First-principles data

compound & case & method & remark & initial-state O 1s binding energy relative to the average for oxygen in the defect-free film [eV] & ΔE$_B$(O 1s, initial state) with respect to the same site in the defect-free cell [eV] \\
\hline
Ga$_2$O$_3$ (amorphous) & O atom (bonded to 3 Ga; 3.22 Å from the defect) at an O vacancy with one H 2.5 Å away (charge -1; as H on metal; the missing O was bonded to 3 Ga; the metals nearest to the vacant site are Ga at 1.1 Å, Ga at 1.6 Å, Ga at 2.5 Å, Ga at 3.1 Å and Ga at 3.4 Å) & r2SCAN & not checked against measurements; a learned potential made the glass; metals trap two of the electrons; without the cell's charged background, about 0.2 eV higher per unit of positive charge; with the core hole its sign may differ & 0.07 & -0.19 \\
amorphous mixed oxide of indium, gallium and zinc in the atomic proportions 2:3:1 & O atom (bonded to 4 In; 3.87 Å from the defect) at an O vacancy (charge 0; the missing O was bonded to 2 In, 1 Ga and 1 Zn; nearest metals Zn at 1.4 Å, In at 1.8 Å, In at 2.3 Å, Ga at 2.7 Å and Ga at 3.8 Å) & r2SCAN & not checked against measurements; a learned potential made the glass; with the core hole its sign may differ & -0.05 & -0.27 \\
amorphous ternary oxide containing indium and gallium in a mole ratio of 1 to 1 & O atom (bonded to 2 In and 1 Ga; 3.59 Å from the defect) at interstitial H (charge +1; as a hydroxyl; nearest metals Ga at 2.4 Å, Ga at 2.5 Å, Ga at 2.5 Å, Ga at 2.6 Å and In at 3.2 Å) & r2SCAN & not checked against measurements; a learned potential made the glass; without the cell's charged background, about 0.2 eV higher per unit of positive charge; with the core hole its sign may differ & -0.25 & 0.08 \\
amorphous In-Ga-Zn oxide (In:Ga:Zn = 1:4:1) & O atom (bonded to 3 Ga and 1 Zn; 2.90 Å from the defect) at interstitial H (charge -1; as a hydroxyl; nearest metals Ga at 2.4 Å, Ga at 2.5 Å, Ga at 2.6 Å, Ga at 3.0 Å and In at 3.1 Å) & r2SCAN & not checked against measurements; a learned potential made the glass; metals trap two of the electrons, and in HSE06 such forms are almost never as stable as charge +1; without the cell's charged background, about 0.2 eV higher per unit of positive charge; with the core hole its sign may differ & -0.43 & 0.02 \\